Simulation summary

At the vdW-DF3-opt1 level, Pt2CuSi in P4/mmm, No. 123 (lattice parameters set to Rh2CuSi values) shows a DOS near EF (about ±0.2 eV) of 0.421 states/eV per atom and an average Fermi velocity of 6.039 10⁵ m/s.